Simulation summary

PET-OMat-S (machine-learned potential) gives Fe (space group I4/mmm) (-2.4% biaxial strain in the (110) plane) a maximum zone-centre phonon frequency ω_max of the modelled cell of 295.0 cm-1.
PET-MAD-S 1.6 (machine-learned potential) gives GaLiTe2 (space group P4/mmm, tetragonal) a maximum zone-centre phonon frequency ω_max of the modelled cell of 248.5 cm-1.
DFT (PBEsol) predicts that rock-salt SSn has a maximum zone-centre phonon frequency ω_max of the modelled cell of 221.1 cm-1.
MACE-MPA-0 (machine-learned potential) gives Al2BiLaO6 (space group P4/nbm, tetragonal) a maximum zone-centre phonon frequency ω_max of the modelled cell of 711.2 cm-1 and a configurational energy (I-42m ordering taken as zero) of 1.104 meV/atom.
r²SCAN+rVV10 gives GeO (space group P4/nmm, tetragonal) a maximum zone-centre phonon frequency ω_max of the modelled cell of 518.3 cm-1.
PET-MAD-S 1.6 (machine-learned potential) gives SnBi2Se4 (space group Cccm) a maximum zone-centre phonon frequency ω_max of the modelled cell of 160.4 cm-1 and a configurational energy (I-4m2 ordering taken as zero) of -10.04 meV/atom.
DFT (PBE) predicts that O3PbTi (space group I4/mcm, tetragonal) has a maximum zone-centre phonon frequency ω_max of the modelled cell of 758.6 cm-1.
SevenNet-0 (machine-learned potential) predicts that CrNaO2 (space group C2/m, monoclinic) has a maximum zone-centre phonon frequency ω_max of the modelled cell of 486.1 cm-1.
MACE-MPA-0 (machine-learned potential) gives Cl6CsKSn (space group P42/mmc, tetragonal) a maximum zone-centre phonon frequency ω_max of the modelled cell of 290.1 cm-1 and a configurational energy (F-43m ordering taken as zero) of -0.575 meV/atom.
DFT (PBE) gives MgMnTe2 (space group P-4m2, tetragonal) (uniaxially strained by -1.2% along [001]) a maximum zone-centre phonon frequency ω_max of the modelled cell of 249.5 cm-1, a maximum local spin moment of 4.163 Bohr magnetons, a strain energy of 0.305 meV/atom and a uniaxial stress (tension positive) of -0.243 GPa.
MACE-MPA-0+D3(BJ) (machine-learned potential) predicts that HfO6Sr2Zr (space group P4/mcc, tetragonal) has a maximum zone-centre phonon frequency ω_max of the modelled cell of 796.6 cm-1 and a configurational energy (I4/m ordering taken as zero) of 0.379 meV/atom.
PET-OMAD-S+D3(BJ) (machine-learned potential) gives In4Se3S (space group P-6m2) a maximum zone-centre phonon frequency ω_max of the modelled cell of 276.1 cm-1 and a relative energy taking the P3m1 atomic ordering with 17% unlike-species pairs as zero of 0.024 meV/atom.
DFT (PBE) gives a sheet of ZnO a maximum zone-centre phonon frequency ω_max of the modelled cell of 543.3 cm-1.
PET-OMAD-S (machine-learned potential) gives CuNbO3 (space group R-3c, rhombohedral) (at 6 GPa) a maximum zone-centre phonon frequency ω_max of the modelled cell of 795.8 cm-1.
PET-OMat-S (machine-learned potential) predicts that lithiated spinel LiNiO2 has a maximum zone-centre phonon frequency ω_max of the modelled cell of 515.1 cm-1 and a configurational energy (R-3m ordering taken as zero) of -0.155 meV/atom.
DFT (PBE) predicts that an isolated sheet of CdO (in-plane ε_xx = ε_yy = -2.4%) has a maximum zone-centre phonon frequency ω_max of the modelled cell of 499.7 cm-1, a strain energy of 13.06 meV/atom and a mean in-plane 2D stress (positive = tensile) of -1.726 N/m.
PET-MAD-S 1.6 (machine-learned potential) predicts that simple cubic Ge (space group Pm-3m, cubic) has a maximum zone-centre phonon frequency ω_max of the modelled cell of 126.5 cm-1.
DFT (PBEsol) gives FeGa4 (space group Im-3m, cubic) (remark: doubtful) a maximum zone-centre phonon frequency ω_max of the modelled cell of 340.2 cm-1, a Poisson's ratio (Hill) of 0.276, a polycrystalline longitudinal elastic wave velocity v_l of 5.249 km s⁻¹, an aggregate shear-wave velocity V_S of 2.919 km s⁻¹ and a Debye temperature (elastic) of 379.4 K.
PET-MAD-S 1.6 (machine-learned potential) predicts that InGaSeTe (space group P42/mcm) has a maximum zone-centre phonon frequency ω_max of the modelled cell of 265.8 cm-1 and a configurational energy (Ima2 ordering taken as zero) of 1.895 meV/atom.
PET-OMat-S (machine-learned potential) predicts that a sheet of NbS2 has a maximum zone-centre phonon frequency ω_max of the modelled cell of 380.9 cm-1.
MACE-MPA-0 (machine-learned potential) predicts that B2 MnZn (+1.6% (001) biaxial strain, out-of-plane dimension fixed) has a maximum zone-centre phonon frequency ω_max of the modelled cell of 208.9 cm-1, a strain energy of 4.338 meV/atom and a ⟨σ_∥⟩ (tension positive) of 3.049 GPa.
rVV10 predicts that Pb2SeTe (space group Pmc21, orthorhombic) (lattice parameters set to Sn2TeSe values) has a maximum zone-centre phonon frequency ω_max of the modelled cell of 146.2 cm-1.
PET-OMat-S (machine-learned potential) gives O4SiZr (space group F-43m, cubic) a maximum zone-centre phonon frequency ω_max of the modelled cell of 1101 cm-1.
DFT (LDA) predicts that rhombohedral Bi (space group R-3m, rhombohedral) has a maximum zone-centre phonon frequency ω_max of the modelled cell of 97.97 cm-1.